{"compound": "oxygen vacancy (V_O) close to the interface between amorphous Al2O3 and amorphous In3GaZn2O8", "system": "5.2 Å into the amorphous Al2O3 from interface 1, total charge +2, reaction: H in the O vacancy + H on a nearby anion → the vacancy + H2", "method": "HISS", "remark": "one path at one site in one model; an end point may not be fully relaxed; may include a change elsewhere in the stack; not checked against measurements", "reverse reaction barrier [eV]": 1.26}
{"compound": "polar orthorhombic (Pca21) ZrO2 with Sc on 6.25% of the cation sites and compensating vacancies on 1.56% of the O sites", "system": "(001) film at +2% biaxial strain, one quasi-random Zr30Sc2O63 cell, uniform polarization reversal with oxygen crossing the cation planes, through Pbcm", "method": "LDA", "remark": "not checked against measurements", "polarization switching barrier [meV per formula unit]": 129.5, "energy of the switched state relative to the initial state, with the dopant sites unchanged [meV per formula unit]": 1.6, "spontaneous polarization P_s (half the switched charge along c) [μC cm⁻²]": 67.2}
{"compound": "zinc-blende gallium arsenide", "space_group": "F-43m, No. 216", "system": "H_{As}, charge -2, H relaxed off the site, like an interstitial beside a vacancy, no free-carrier scattering, 1e20 defects/cm³", "method": "HSE06 (partly with r2SCAN force constants) + T-matrix and Boltzmann transport", "remark": "the same calculation in r2SCAN missed its lab check on dopants that give free carriers; the defect's scattering is probably a little low; from a small supercell, whose images affect the defect strongly; rough, as an atom is too loosely held to be harmonic", "average inverse relaxation time for phonon-defect scattering at 0.5 THz (force-constant change ΔK only) [ns⁻¹]": 520, "average inverse relaxation time for phonon-defect scattering at 1 THz (force-constant change ΔK only) [ns⁻¹]": 17, "average inverse relaxation time for phonon-defect scattering at 1.5 THz (force-constant change ΔK only) [ns⁻¹]": 91, "average inverse relaxation time for phonon-defect scattering at 2 THz (force-constant change ΔK only) [ns⁻¹]": 83, "average inverse relaxation time for phonon-defect scattering at 3 THz (force-constant change ΔK only) [ns⁻¹]": 100, "average inverse relaxation time for phonon-defect scattering at 4 THz (force-constant change ΔK only) [ns⁻¹]": 170}
{"compound": "amorphous Al2O3 on amorphous InGaZn4O7", "system": "Zn atom (bonded to 1 H at 1.70 Å and 3 O at 1.94 to 2.12 Å; bonded to the added H; 0.4 Å into the amorphous InGaZn4O7 from the interface) at an O vacancy with added 2 H (charge +2; 1.2 Å into the amorphous Al2O3 from the interface) in a stack", "method": "r2SCAN ΔSCF on HSE06 geometries", "remark": "atoms' shifts narrowly missed their lab check; one small model of the interface; includes a wider rearrangement of the stack", "E_B(Zn 2p, with defect) − E_B(Zn 2p, same atom without defect) [eV]": 0.89}
{"compound": "amorphous In-Ga oxide (In:Ga = 1:5)", "system": "O atom (neighbours Ga at 1.89 Å (which has 5 O), Ga at 1.96 Å (4 O), Ga at 2.02 Å (4 O), In at 2.58 Å (5 O); H at 2.29 Å; 1.7 Å from the defect) at an O vacancy holding one H (charge 0; as H on metal; the missing O was bonded to 3 Ga; nearest metals Ga at 1.7 Å, Ga at 1.8 Å, Ga at 2.2 Å, Ga at 3.4 Å and Ga at 3.5 Å)", "method": "HSE06 on r2SCAN geometries", "remark": "not checked against measurements; a learned potential made the glass; it may ionize in a larger cell; this form is never the stable one in HSE06", "isotropic ¹⁷O hyperfine constant a_iso [MHz]": -135, "¹⁷O hyperfine coupling A_xx (smallest-magnitude principal value) [MHz]": -117, "principal ¹⁷O hyperfine coupling constant of intermediate magnitude [MHz]": -118, "¹⁷O hyperfine principal value (largest in magnitude) [MHz]": -168}
{"compound": "hydroxylated m-HfO2(-111) (2.3 nm⁻² terminal OH, 2.3 nm⁻² bridging OH) with 6.1 nm⁻² adsorbed HCl", "system": "removal of one surface atom as HfCl4(g), 1.31 nm² cell", "method": "rev-vdW-DF2//r2SCAN+rVV10", "remark": "not checked against measurements; an upper bound", "energy cost of removal at the easiest site found, with any ligands abstracted from the surface [eV]": 5.17}
{"compound": "one Ti-for-Si substitution 1.5 Å deep in CoSi2(111) with Si termination", "method": "rev-vdW-DF2", "remark": "this method missed its lab check on pure metals; the thin clean slab is slightly more stable with its upper planes slid", "substitutional energy of Ti at the Si site (μ_Ti and μ_Si from the pure solids) [eV]": -0.29, "E_seg (vs. equivalent site 6.1 Å deep, negative when this site is preferred) [eV]": -0.05}
{"compound": "YAuSi", "space_group": "P63/mmc", "system": "r2SCAN structure", "method": "PBEsol + Boltzmann transport with a constant relaxation time", "remark": "the same calculation in r2SCAN missed its lab check on Hall coefficients for a constant mean free path; the mean Hall coefficient's sign depends on the scattering that is assumed", "low-field ordinary Hall constant at 295 K for a field applied along the a direction (positive if hole-like) [×10⁻¹⁰ m³/C]": 1.43, "ordinary Hall resistivity per unit field ρ_H/B at 295 K for weak B along c (negative for electron-like conduction) [×10⁻¹⁰ m³/C]": 17.0, "ordinary R_H at 295 K (low-field limit, directional average, negative if electron-like) [×10⁻¹⁰ m³/C]": 6.63}
{"compound": "hydroxylated wurtzite ZnO(10-10) slab bearing 3.0 terminal OH groups, 3.0 bridging OH groups and 3.0 H2O molecules per square nanometer", "system": "band of the antisymmetric O-H stretch of hydrogen-bonded OH2 bonded to Zn (4 modes per cell), 1.3 nm² cell", "method": "PBEsol", "average length of the stretching bonds [angstrom]": 1.029}
{"compound": "the reaction cyclo[C(C(C)(CH))CHCHC(CH2)CHCH]* → cyclo[C(C(C)2)CHCHC(CH2)CHCH]* + H* on Ru(0001)", "method": "harmonic transition-state theory on r2SCAN+rVV10//rev-vdW-DF2", "remark": "the same calculation in rev-vdW-DF2 missed its lab check on barriers", "log10 k_f(200 °C) in s⁻¹": 9.3, "log10 k_f(300 °C) in s⁻¹": 10.0, "log10 k_f(400 °C) in s⁻¹": 10.5, "log10 k_b (s⁻¹ per site, unit coverages) at 300 °C": 7.8}
{"compound": "amorphous In-Ga oxide (In:Ga = 3:1)", "system": "H atom (of a hydroxyl; nearest O at 0.979 and 1.91 Å; its O has In at 2.17 Å (which has 6 O), Ga at 2.17 Å (6 O), In at 2.34 Å (5 O)) at an O vacancy holding two H (charge +2; as one H on metal and a hydroxyl; the missing O was bonded to 3 In; nearest metals In at 1.8 Å, In at 2.2 Å, In at 2.3 Å, In at 3.7 Å and In at 3.7 Å)", "method": "r2SCAN", "remark": "such values missed their lab check, which had only other elements; a learned potential made the glass", "C_Q (e²qQ/h) of ²H [MHz]": 0.257, "EFG asymmetry parameter η": 0.03}
{"compound": "gas-phase dissociative ionization e⁻ + YCp2 → YCp + Cp⁺ + 2 e⁻", "method": "PBE0-D3(BJ)//ωB97X-D3(BJ)", "remark": "not checked against measurements; a ground state's spin is unsure", "thermochemical reaction threshold ΔE(0 K) [eV]": 12.52}
{"compound": "[Sn(HO2)(OH)3(H2O)2] (solvent: water)", "system": "octahedral, singlet, ligand bound by 1 O, protonated at O; ligand, in any protonation state: peroxide", "method": "ωB97M-V/SMD//B3LYP-D4 with no outer waters", "Wiberg bond order of the Sn–O bond to the ligand": 0.51, "lowest Sn–hydroxide bond order (Wiberg)": 0.61, "WBI_max(Sn–OH)": 0.62, "lowest Sn–H2O bond order (Wiberg)": 0.26, "WBI_max(Sn–OH₂)": 0.28}
{"compound": "gas-phase dissociation EtSH → CH2CH2SH + H", "system": "parent molecule: ethanethiol", "method": "PBE0-D3(BJ)//ωB97X-D3(BJ)", "remark": "not checked against measurements", "bond dissociation energy at 0 K [eV]": 4.11}
{"compound": "a parallel bilayer of PtSe2 on SnS2 in AbC CaB stacking", "system": "sites lettered from the bottom, anions in capitals, strained to a common lattice", "method": "r2SCAN+rVV10", "remark": "not checked against measurements", "E_rel (reference: AbC AbC stacking) [meV per unit cell]": 80.28, "distance from the top atomic plane of the lower layer to the bottom atomic plane of the upper layer [angstrom]": 3.808, "electrostatic potential of the top vacuum region relative to the bottom one [mV]": -49.4}
{"compound": "SiHCH3* -> SiCH3* + H* on RhSi(011) with the MnP structure, Si-terminated, in the b < a < c setting", "method": "harmonic transition-state theory on RPBE//rev-vdW-DF2", "log10 k_f(200 °C) in s⁻¹": 9.6, "log10 k_f(300 °C) in s⁻¹": 10.2, "log10 k_f(400 °C) in s⁻¹": 10.6, "log10 k_b (s⁻¹ per site, unit coverages) at 300 °C": 8.2}
{"compound": "gallium zinc oxide (amorphous, 2 Ga per 1 Zn)", "system": "Zn atom (neighbours O at 1.89, 1.96 and 2.19 Å; nearest metal Ga at 2.52 Å; 4.31 Å from the defect) with the most spin in its sphere at an O vacancy holding one H (charge 0; as H on metal; the missing O was bonded to 3 Ga; nearest metals Ga at 1.5 Å, Ga at 2.0 Å, Ga at 2.7 Å, Zn at 2.8 Å and Zn at 3.4 Å)", "method": "LAK on r2SCAN geometries", "remark": "not checked against measurements; a learned potential made the glass; the isotropic part lacks core polarization; this form is never the stable one in HSE06", "isotropic part of the ⁶⁷Zn hyperfine interaction [MHz]": 540, "smallest-magnitude ⁶⁷Zn A-tensor principal component [MHz]": 526, "principal value of A(⁶⁷Zn) with the second-largest magnitude [MHz]": 528, "⁶⁷Zn hyperfine tensor eigenvalue of greatest magnitude [MHz]": 564}
{"compound": "Cl-transfer step from adsorbed Al(CH3)2Cl to the W(110) surface, Al(CH3)2Cl* → Al(CH3)2* + Cl*", "method": "r2SCAN+rVV10//rev-vdW-DF2", "remark": "this method puts whole depositions too far uphill", "energy of reaction with all species adsorbed separately [eV]": -0.41}
{"compound": "Al3Sc", "space_group": "Pm-3m", "system": "free-standing 1.3 nm thick (110) film, 9 atomic layers, both faces Al-terminated", "method": "RPBE on rescaled r2SCAN geometries", "remark": "this method missed its lab check on elements' work functions", "electron work function [eV]": 4.02}
{"compound": "F⁻-mediated splitting of Sn(OH)3-OSn(OH)3 (SnO2 model cluster) at its Sn–O bond under aqueous conditions", "system": "no further explicit waters, etchant at 1 mol/L, a path on which the metal first binds the new group", "method": "B3LYP-D4/C-PCM", "remark": "this method missed its lab check; the metal has fewer neighbors than in many solids, so may react far more easily than its film; the metal may hold too few waters; with so few waters the separated reactants lie too high, so the etchant seems too reactive; ωB97M-V's barriers on metals are below measured ones; forms with a further bridge, which can be much lower, were left out", "free energy rise between the two structures that determine the ωB97M-V barrier (25 °C) [kJ mol⁻¹]": 95.5}
{"compound": "amorphous SiO2 surface with an OH density of 4.1 nm⁻²", "system": "reaction O-H* + SiH(NMe2)3 → O-SiH(NMe2)2* + HNMe2 (SiH(NMe2)3 = tris(dimethylamino)silane), 1.45 nm² cell, gas at 10 Pa", "method": "transition-state theory on HSE06-D3(BJ)//r2SCAN+rVV10", "remark": "r2SCAN+rVV10 missed its lab check on sticking probabilities; one patch of a glass that a learned potential made; the slab has a lower form", "log10 of the net rate per site in s⁻¹ at 150 °C, ignoring competing reactions": 2.1, "log10 of the net rate per site in s⁻¹ at 250 °C, ignoring competing reactions": 1.1, "log10 of the net rate per site in s⁻¹ at 350 °C, ignoring competing reactions": 0.4, "log10 of the net rate per site in s⁻¹ at 450 °C, ignoring competing reactions": -0.1}
{"compound": "amorphous In-Ga-Zn-O (In:Ga:Zn = 4:1:1)", "system": "In atom (bonded to 5 O at 2.04 to 2.33 Å), defect-free, quenched sample 2", "method": "r2SCAN with semicore states", "remark": "such values missed their lab check, which had only other elements; a learned potential made the glass", "quadrupole coupling constant C_Q of ¹¹⁵In [MHz]": 110}
{"compound": "AlTi2C", "space_group": "P63/mmc, No. 194", "system": "migration of the B interstitial", "method": "RPBE on rescaled r2SCAN geometries", "remark": "not checked against measurements", "3D migration energy barrier E_m without zero-point correction [eV]": 2.66, "ZPE-corrected 3D migration barrier (ZPE from r2SCAN) [eV]": 2.69}
{"compound": "H-elimination step cyclo[C(CHCH3)CHCHCHCH]* → cyclo[C(CCH3)CHCHCHCH]* + H* on a NiAl(110) slab with Al/Ni termination", "method": "RPBE//rev-vdW-DF2", "saddle-point energy with respect to the gaseous reactant [eV]": 1.41}